Calculated properties

According to HSE06, a sheet of Bi2Sb4Te5Se4 (remark: doubtful) has a conduction band minimum below the vacuum level of 4.64 eV.
At the PBE level, the wurtzite beryllium selenide (11-20) surface in #186 (7.3 Å film) shows a conduction band minimum below the vacuum level of 2.97 eV.
At the rSCAN level, the rock salt lead monoselenide (110) surface (17.6 Å film) shows a conduction band minimum below the vacuum level of 3.84 eV. Measurements on PbSe (Fm-3m) find an electron affinity of 4.2 eV.
According to LDA+U, a sheet of CrOCl in Pmmn (2 layers) has a conduction band minimum below the vacuum level of 5.31 eV.
According to LDA, the (11-20) surface of HgGaAlO4 in R3m (6.3 Å film) has a conduction band minimum below the vacuum level of 5.07 eV.
At the PBE level, the (100) surface of Si5CGe4 in Imm2 (3.7 Å film) shows a conduction band minimum below the vacuum level of 4.26 eV.
At the vdW-DF-C09 level, a sheet of SnGeS2Se2 in Pm (2 layers) (remark: doubtful) shows a conduction band minimum below the vacuum level of 5.58 eV.
At the PBE level, the ordered In0.5Al0.5Sb (11-20) surface in #160 (9.0 Å film) shows a conduction band minimum below the vacuum level of 3.76 eV.
At the PBEsol level, the (11-20) surface of HgZnSe2 in R3m (6.2 Å film) shows a conduction band minimum below the vacuum level of 4.35 eV.
According to PBE+D3(BJ), a freestanding sheet of Hf2TiS6 in #12 (2 layers) has a conduction band minimum below the vacuum level of 5.62 eV.
According to PBE, a (110) surface slab of HfVO4 (about 7 Å thick ({100} on the underlying tetragonal axes)) has a conduction band minimum below the vacuum level of 4.68 eV.
According to PBEsol, a (100) surface slab of ordered In0.5Ga0.5As (about 12 Å thick ({11-20} on the underlying hexagonal axes), with P for the outermost As) has a conduction band minimum below the vacuum level of 4.17 eV.